Formula; Case; Functional; Remark; Result
reaction MoH2Cp2* → MoHCp2* + H* on Mo(321) precovered with 1.8 (Cp) per nm²; slab area 1.67 × 10⁻¹⁴ cm² per cell; harmonic transition-state theory on optB88-vdW//rev-vdW-DF2; "the same calculation in rev-vdW-DF2 missed its lab check on clean surfaces' barriers; any barrier to entering the layer is left out; may be too fast, as any rise to the separated fragments isn't counted"; base-10 logarithm of the reaction probability per incident gas molecule at 300 °C, if not blocked by the layer 0.0
MoOCl₄(a) → MoCl₄(a) + O(a) on Si-terminated Mo₃Si(110) predosed to a coverage of 17.7 Mo atoms/nm²; slab area 1.35 × 10⁻¹⁴ cm² per cell; harmonic transition-state theory on RPBE//rev-vdW-DF2; "the saddle has no imaginary mode on a rigid slab; may be too fast, as any rise to the separated fragments isn't counted; a reactant or product has no intact minimum"; log10 of the reaction probability per incident gas molecule at 300 °C 0.0
CH₄* → CH₃* + H* on Si-terminated NbSi₂(101̄2) with 15.6 Si/nm² preadsorbed; slab area 1.53 × 10⁻¹⁴ cm² per cell; harmonic transition-state theory on rev-vdW-DF2; "this method missed its lab check on clean surfaces' barriers; the layer has a lower arrangement that the search missed; the layer is metastable; may be too fast, as any rise to the separated fragments isn't counted"; log10 of the reaction probability per incident gas molecule at 300 °C -16.2
the reaction SiH2I2* → SiHI2* + H* on Si-terminated TaSi2(10-12) precovered with 15.7 F per nm²; 1.53 nm² cell; harmonic transition-state theory on optB88-vdW//rev-vdW-DF2; "the same calculation in rev-vdW-DF2 missed its lab check on clean surfaces' barriers; the layer has a lower arrangement that the search missed; the surface itself rearranges; the layer rearranges into a lower form than its reference; the search may have missed a lower arrangement of the layer; may include a further rebuilding of the surface"; base-10 logarithm of the reaction probability per incident gas molecule at 300 °C, if not blocked by the layer -9.0
splitting of surface-bound N₂H₄ into 2 surface-bound NH₂ fragments on the (111) face of iridium already carrying 2.9 PF₃ per square nanometer; slab area 1.03 × 10⁻¹⁴ cm² per cell; harmonic transition-state theory on r2SCAN+rVV10//rev-vdW-DF2; "the same calculation in rev-vdW-DF2 missed its lab check on clean surfaces' barriers; the barrier may be too low, as DFT didn't follow the whole path; any barrier to entering the layer is left out"; base-10 logarithm of the reaction probability per incident gas molecule at 300 °C, if not blocked by the layer 0.0
reaction Pt(CH3)2(CO)2* → Pt(CH2)(CH3)(CO)2* + H* on Si-terminated PtSi(011) (axes b < a < c) precovered with 3.8 N(CH3)2 per nm²; slab area 1.58 × 10⁻¹⁴ cm² per cell; harmonic transition-state theory on RPBE//rev-vdW-DF2; may be too fast, as any rise to the separated fragments isn't counted; base-10 logarithm of the reaction probability per incident gas molecule at 300 °C, if not blocked by the layer -28.4
reaction Ru(dmpd)2* → Ru(dmpd)* + dmpd* on Ru(0001) precovered with 3.8 NH per nm²; 1.59 nm² cell, dmpd: 2,4-dimethylpentadienyl; harmonic transition-state theory on rev-vdW-DF2; "this method missed its lab check on clean surfaces' barriers; the path may rise further; any barrier to entering the layer is left out; only an estimate, as no saddle converged; may be too fast, as any rise to the separated fragments isn't counted"; base-10 logarithm of the reaction probability per incident gas molecule at 300 °C, if not blocked by the layer -1.8
reaction SiH3N(CH3)2* → N(CH3)2* + SiH3* on Co/Si-terminated CoSi(100) precovered with 3.2 Me-amd per nm²; 1.56 nm² cell, Me-amd: N,N'-dimethylacetamidinate; harmonic transition-state theory on r2SCAN+rVV10//rev-vdW-DF2; "the same calculation in rev-vdW-DF2 missed its lab check on clean surfaces' barriers; the layer has a lower arrangement that the search missed; the energy of spin polarization is rev-vdW-DF2's; only an estimate, as no saddle converged; the slab's lower magnetic state isn't used; may be too fast, as any rise to the separated fragments isn't counted"; base-10 logarithm of the reaction probability per incident gas molecule at 300 °C, if not blocked by the layer -15.4
reaction IrF6* → IrF5* + F* on Si-terminated IrSi(011) (axes b < a < c) precovered with 7.6 CH3 per nm²; slab area 1.57 × 10⁻¹⁴ cm² per cell; harmonic transition-state theory on optB88-vdW//rev-vdW-DF2; "the same calculation in rev-vdW-DF2 missed its lab check on clean surfaces' barriers; the layer rearranges into a higher form than its reference, and a lower one may exist; any barrier to entering the layer is left out; may be too fast, as any rise to the separated fragments isn't counted"; base-10 logarithm of the reaction probability per incident gas molecule at 300 °C, if not blocked by the layer 0.0
the reaction HCOOH* → HCOO* + H* on Rh(111) precovered with 1.3 (Cp) per nm²; 1.57 nm² cell; harmonic transition-state theory on RPBE//rev-vdW-DF2; any barrier to entering the layer is left out; base-10 logarithm of the reaction probability per incident gas molecule at 300 °C, if not blocked by the layer -6.0
elementary step SiH₃CH₃* → SiH₂CH₃* + H* on CoSi₂(111) (Si termination) with PF₃ pre-adsorbed at 1.8 per nm²; slab area 1.12 × 10⁻¹⁴ cm² per cell; harmonic transition-state theory on rev-vdW-DF2; "this method missed its lab check on clean surfaces' barriers; any barrier to entering the layer is left out"; base-10 logarithm of the reaction probability per incident gas molecule at 300 °C, if not blocked by the layer -4.2
surface reaction SiH₃Cl(ads) → SiH₂Cl(ads) + H(ads) on Ni/Si-terminated NiSi(111) initially covered with 6.9 Cl adatoms per nm²; slab area 1.16 × 10⁻¹⁴ cm² per cell; harmonic transition-state theory on r2SCAN+rVV10//rev-vdW-DF2; "the same calculation in rev-vdW-DF2 missed its lab check on clean surfaces' barriers; any barrier to entering the layer is left out"; base-10 logarithm of the reaction probability per incident gas molecule at 300 °C, if not blocked by the layer -5.3
the reaction AlI3* → AlI2* + I* on Al/Sc-terminated Al3Sc(111) precovered with 3.0 (Cp) per nm²; 2.03 nm² cell; harmonic transition-state theory on r2SCAN+rVV10//rev-vdW-DF2; "the same calculation in rev-vdW-DF2 missed its lab check on clean surfaces' barriers; may include a further rebuilding of the surface; any barrier to entering the layer is left out; may be too fast, as any rise to the separated fragments isn't counted"; base-10 logarithm of the reaction probability per incident gas molecule at 300 °C, if not blocked by the layer -0.4
the reaction Al(CH3)2Cl* → Al(CH3)Cl* + CH3* on Al/Co-terminated CoAl(110) precovered with 6.6 Cl per nm²; 0.91 nm² cell; harmonic transition-state theory on RPBE//rev-vdW-DF2; "may include the slab's own magnetism; the program warned about an electronic state; the layer rearranges into a higher form than its reference, and a lower one may exist; any barrier to entering the layer is left out; may be too fast, as any rise to the separated fragments isn't counted"; base-10 logarithm of the reaction probability per incident gas molecule at 300 °C, if not blocked by the layer -21.0
reaction Ru(dmbd)(CO)3* → Ru(CH3C(CH2)C(CH2)CH2)(CO)3* + H* on Al-terminated RuAl(100) precovered with 1.9 CH3CH(CH2)CH3 per nm²; 1.61 nm² cell, dmbd: 2,3-dimethylbutadiene; harmonic transition-state theory on r2SCAN+rVV10//rev-vdW-DF2; "the same calculation in rev-vdW-DF2 missed its lab check on clean surfaces' barriers; any barrier to entering the layer is left out; DFT didn't follow the whole path; may be too fast, as any rise to the separated fragments isn't counted"; base-10 logarithm of the reaction probability per incident gas molecule at 300 °C, if not blocked by the layer -4.9
the reaction TiBr4* → TiBr3* + Br* on Al-terminated γ-TiAl(110) precovered with 8.8 CH3 per nm²; 1.37 nm² cell; harmonic transition-state theory on r2SCAN+rVV10//rev-vdW-DF2; "the same calculation in rev-vdW-DF2 missed its lab check on clean surfaces' barriers; the surface itself rearranges; counts from the reactant's rearranged layer; the top may be too high, as its layer is in a higher form than the reactant's; the search may have missed a lower arrangement of the layer; may include a further rebuilding of the surface; the layer is metastable; only an estimate, as no saddle converged; the slab's lower magnetic state isn't used; may be too fast, as any rise to the separated fragments isn't counted"; base-10 logarithm of the reaction probability per incident gas molecule at 300 °C, if not blocked by the layer -6.6
reaction AlH3(N(CH3)3)* → AlH2(N(CH3)3)* + H* on Al/Rh-terminated RhAl(110) precovered with 11.9 F per nm²; slab area 1.01 × 10⁻¹⁴ cm² per cell; harmonic transition-state theory on RPBE//rev-vdW-DF2; "the layer has a lower arrangement that the search missed; the saddle has no imaginary mode on a rigid slab; the surface itself rearranges; counts from the reactant's rearranged layer; may include a further rebuilding of the surface; any barrier to entering the layer is left out; the saddle is mainly another motion than the bond's breaking; may be too fast, as any rise to the separated fragments isn't counted"; base-10 logarithm of the reaction probability per incident gas molecule at 300 °C, if not blocked by the layer 0.0
reaction Ti(CH3)2Cp2* → Ti(CH3)2(Cp)* + (Cp)* on Si-terminated C54-TiSi2(111) precovered with 8.8 Cl per nm²; slab area 1.82 × 10⁻¹⁴ cm² per cell; harmonic transition-state theory on optB88-vdW//rev-vdW-DF2; "the same calculation in rev-vdW-DF2 missed its lab check on clean surfaces' barriers; the barrier may be far too high, as the path may not begin at the reactant's lowest pose; the surface itself rearranges; counts from the reactant's rearranged layer; the top may be too high, as its layer is in a higher form than the reactant's; may include a further rebuilding of the surface; a lower path may have been missed; only an estimate, as no saddle converged; may be too fast, as any rise to the separated fragments isn't counted"; base-10 logarithm of the reaction probability per incident gas molecule at 300 °C, if not blocked by the layer -15.4
loss of CH₃ from adsorbed Al(CH₃)₂Cl, giving Al(CH₃)Cl* and CH₃*, on Al-terminated Al₃Ti(110) already carrying 3.6 N(CH₃)₂ per nm²; slab area 1.4 × 10⁻¹⁴ cm² per cell; harmonic transition-state theory on optB88-vdW//rev-vdW-DF2; "the same calculation in rev-vdW-DF2 missed its lab check on clean surfaces' barriers; the layer rearranges into a higher form than its reference, and a lower one may exist; no saddle, as the path falls straight to the products; may be too fast, as any rise to the separated fragments isn't counted"; base-10 logarithm of the reaction probability per incident gas molecule at 300 °C, if not blocked by the layer -3.1
oxygen transfer to the surface (WO₂* → WO* + O*) on tetragonal WSi₂(112) with Si termination and an initial O adatom density of 12.1 nm⁻²; slab area 1.24 × 10⁻¹⁴ cm² per cell; harmonic transition-state theory on rev-vdW-DF2; "this method missed its lab check on clean surfaces' barriers; the surface itself rearranges; the layer rearranges into a higher form than its reference, and a lower one may exist; may include a further rebuilding of the surface; any barrier to entering the layer is left out; no saddle, and the path may rise further"; base-10 logarithm of the reaction probability per incident gas molecule at 300 °C, if not blocked by the layer 0.0
the reaction SiHCl3* → SiCl3* + H* on Ru/Si-terminated CsCl-type RuSi(110) precovered with 16.5 Ru per nm²; 0.97 nm² cell; harmonic transition-state theory on r2SCAN+rVV10//rev-vdW-DF2; "the same calculation in rev-vdW-DF2 missed its lab check on clean surfaces' barriers; the program warned about an electronic state; the saddle is mainly another motion than the bond's breaking; may be too fast, as any rise to the separated fragments isn't counted"; log10 of the reaction probability per incident gas molecule at 300 °C 0.0
elementary step Si₃H₈* → SiH₃SiH₂* + SiH₃* on the Si-terminated tetragonal MoSi₂(112) slab bearing 8.1 Cl per nm²; slab area 1.24 × 10⁻¹⁴ cm² per cell; harmonic transition-state theory on RPBE//rev-vdW-DF2; "the layer has a lower arrangement that the search missed; the surface itself rearranges; the layer rearranges into a higher form than its reference, and a lower one may exist; may include a further rebuilding of the surface; DFT didn't follow the whole path"; base-10 logarithm of the reaction probability per incident gas molecule at 300 °C, if not blocked by the layer -42.9
the reaction Cu(hfac)(vtms)* → Cu(hfac)* + vtms* on Al-terminated θ-CuAl2(001) precovered with 21.9 Cu per nm²; 1.83 nm² cell, hfac: hexafluoroacetylacetonate, vtms: vinyltrimethylsilane, SiC5H12; harmonic transition-state theory on optB88-vdW//rev-vdW-DF2; "the same calculation in rev-vdW-DF2 missed its lab check on clean surfaces' barriers; the surface itself rearranges; counts from the reactant's rearranged layer; the layer is metastable; may be too fast, as any rise to the separated fragments isn't counted"; log10 of the reaction probability per incident gas molecule at 300 °C 0.0
reaction Ni(Me-amd)2* → Ni(Me-amd)* + Me-amd* on Al/Ni-terminated NiAl(110) precovered with 2.4 Me-amd per nm²; 1.64 nm² cell, Me-amd: N,N'-dimethylacetamidinate; harmonic transition-state theory on r2SCAN+rVV10//rev-vdW-DF2; "the same calculation in rev-vdW-DF2 missed its lab check on clean surfaces' barriers; the barrier may be far too high, as the path may not begin at the reactant's lowest pose; the saddle has no imaginary mode on a rigid slab; any barrier to entering the layer is left out; may be too fast, as any rise to the separated fragments isn't counted"; base-10 logarithm of the reaction probability per incident gas molecule at 300 °C, if not blocked by the layer 0.0